DFT results

| formula | space group | theory | atomic volume [A^3/atom] |
|---|---|---|---|
| HfVInC | P63mc | r2SCAN | 15.5 |